Task: estimate the r²SCAN with HSE06 band edges result for a native Sr interstitial (Sr_i) in Ba2SrO3 [Immm, No. 71] (at the defect's most favorable μ limit) (remark: further charges may be stable).
Answer: formation energy (E_F = E_g/2) 1.73 eV

Q: What does r²SCAN with HSE06 band edges give for a native O interstitial (O_i) in β-Ga2O3 (at the defect's most favorable μ limit)?
A: The defect formation energy ΔH_D,q (q = +3, E_F = E_V) is 1.36 eV.

Q: What does r2SCAN meta-GGA give for LiPb(CO3)2 [R-3, No. 148]?
A: The electron DOS mass m_de is 2.8 m_e, the effective density of states at the conduction band edge at 300 K is 1.2e+20 cm^-3, the effective mass (holes) is 5.7 m_e, the m*_DOS,h is 19 m_e, the effective density of states in the valence band at 300 K is 2.1e+21 cm^-3 and the energy separation to the next valence band of the same spin is 0.52 eV.

Task: estimate the r2SCAN meta-GGA result for CrMnIr4Ga2 [P4/mmm].
Answer: abs(C_Q) for Mn 0.506 MHz, highest Mn NQR frequency 0.147 MHz, main component V_zz of the EFG tensor at Ir 5.07 ×10²¹ V/m², Ir quadrupolar asymmetry parameter η_Q 0.54, abs(C_Q) for Ir 100 MHz and highest Ir NQR frequency 52.4 MHz